| Crystal | Space group | Case | Theory | Remark | Result |
|---|---|---|---|---|---|
| RbMnS2 | No. 119 | - | PBEsol+DMFT | not the ground state | largest lasting magnetic moment of any d shell in the paramagnetic regime 3.508 Bohr magnetons; largest instantaneous d-shell magnetic moment 3.731 Bohr magnetons |
| Nb7Ru | No. 139 | - | GFN1-xTB (tight binding) | - | Voigt–Reuss–Hill shear modulus 44.05 GPa; Hill Young's modulus E_H 117.6 GPa; C11 178.7 GPa; C12 85.22 GPa; C13 92.37 GPa; C33 169.1 GPa |
| C4Cl6 | No. 12 | pressurized to 3 GPa | rVV10 | doubtful: two programs disagree under rVV10 | electron effective mass 1.39 m₀ |
| AgAu3Hg4S4 | No. 2 | - | SCAN | - | computed minimum direct band gap 1.252 eV |
| Nb5Bi | Cmmm | - | DFT-PBEsol | - | DOS near E_F (about ±0.2 eV) 0.854 states/eV per atom |
| ordered Mo0.25W0.75Te2 | No. 2 | - | HSE12s | - | computed bandgap 0.00 eV |
| half-Heusler MgCuSb | No. 216 | +3% (001) biaxial strain | DFT-r2SCAN | - | ρ 5.688 g cm⁻³; mean nearest-neighbor separation 2.710 Å; minimum distance from Sb to its nearest neighbors 2.710 Å; maximum first-shell Sb–neighbour separation r_max 2.710 Å; out-of-plane strain normal to (001) -2.549 % |
| Pb3MgHg2Te6 | Cmmm | - | DFT-r2SCAN | - | maximum first-shell Te–neighbour separation r_max 3.257 Å |
| Fe7Pt | No. 65 | +2% (010) biaxial strain | DFT-PBEsol | - | maximum first-shell Fe–neighbour separation r_max 3.007 Å; out-of-plane strain normal to (010) -1.512 % |
| Pt7Pd2 | No. 189 | - | EAM (force field) | - | Voigt–Reuss–Hill shear modulus 39.32 GPa; Hill Young's modulus E_H 111.7 GPa; C11 279.6 GPa; C12 199.1 GPa; C13 193.4 GPa; C33 387.9 GPa |
| LiLuTe2 | No. 166 | - | PET-OMAD-S+D3(BJ) (machine-learned potential) | - | mean atomic volume 24.9 Å3/atom |
| TaVMo | No. 74 | - | DFT-r2SCAN | - | mean atomic volume 15.9 Å3/atom |
| C10H6Cl2N2O4 | No. 2 | - | mBEEF | doubtful: it includes the strain energy of another functional's geometry | formation energy -0.34 eV/atom |
| InAl4P4Sb | Imm2 | - | DFT-r2SCAN | - | formation energy -0.54 eV/atom |
| TlPtPO6 | No. 149 | - | DFT-PBEsol | - | formation energy -1.23 eV/atom |
| TaMn2Ga | No. 123 | - | WC | - | mean atomic volume 13.2 Å3/atom |
| NaCaCoH6 | No. 216 | - | SCAN | - | formation energy -0.51 eV/atom |
| PbTiH4 | No. 166 | - | DFT-HSE06 | - | formation energy 0.09 eV/atom |
| HfVS2Se2 | No. 164 | - | r2SCAN+rVV10 | - | mean atomic volume 21.6 Å3/atom |
| rh-indium oxide | - | +2.25% [0001]/[1-100] shear strain | DFT-PBEsol | doubtful: two programs disagree under PBEsol | hole eff. mass (directional harmonic avg.) 1.581 m₀ |
| BaFeRhO6 | P312 | at 1.5 GPa | r2SCAN-L | doubtful | magnetic moment 0.11 μ_B/atom |
| tristrontium dibismuthide | No. 148 | - | DFT-PBEsol | without LO-TO splitting | highest optical phonon frequency at Γ 137 1/cm |
| Fe4Pt3Pd | No. 47 | - | r2SCAN+rVV10 | - | DOS near E_F (about ±0.2 eV) 0.619 states/eV per atom; spin polarization near E_F -55.49 %; maximum local spin moment 3.248 Bohr magnetons |
| Sc3Ti3Rh4In6 | No. 38 | - | DFT-PBEsol | - | mean atomic volume 18.1 Å3/atom |
| TiSn3S4Te4 | No. 5 | +0.75% (100) biaxial strain | OFR2 | - | DOS near E_F (about ±0.4 eV) 0.392 states/eV per atom |
| MnAu4Cd3 | No. 139 | same cell size and shape as MnAu4Zn3 | DFT-r2SCAN | - | DOS near E_F (about ±0.2 eV) 0.222 states/eV per atom; spin polarization near E_F 0.41 %; maximum local spin moment 3.972 Bohr magnetons |
| C10Br8N2 | P21/c | - | rVV10 | - | Voigt–Reuss–Hill shear modulus 4.58 GPa; Hill Young's modulus E_H 12.30 GPa; Poisson's ratio from the Hill-averaged bulk and shear moduli 0.343 |
| Sc4AsS4 | No. 12 | - | DFT-r2SCAN | - | minimum distance from Sc to its nearest neighbors 2.536 Å; maximum first-shell Sc–neighbour separation r_max 2.701 Å |
| LaAu | No. 166 | - | DFT-PBEsol | - | mean atomic volume 28.5 Å3/atom |
| Pb3SnS4 | No. 65 | - | MACE-MPA-0 (machine-learned potential) | - | Voigt–Reuss–Hill shear modulus 24.23 GPa; Hill Young's modulus E_H 62.76 GPa; Poisson's ratio from the Hill-averaged bulk and shear moduli 0.295; polycrystalline longitudinal sound velocity 3.515 km/s; polycrystalline transverse sound velocity 1.895 km/s; elastic-constant Debye temperature T_D 210.7 K |
| LuScMn4C4 | No. 22 | - | AM05 | - | DOS near E_F (about ±0.2 eV) 0.748 states/eV per atom |
| SrCu2GeO4 | No. 154 | - | MACE-MPA-0+D3(BJ) (machine-learned potential) | - | formation energy -1.65 eV/atom |